At the optB86b-vdW level, a (101) slab of Al$_3$PtCo$_2$ (P4/mmm) (10.7 Å slab) shows a density of states within about 0.2 eV of the Fermi level of 0.536 states/eV per atom.